We ran rSCAN on L12 Pt<sub>3</sub>Pd (remark: doubtful: it includes the strain energy of another functional's geometry) and found that its enthalpy of mixing ΔH<sub>mix</sub> with respect to pure Fm-3m platinum and Fm-3m palladium is -24.28 meV/atom.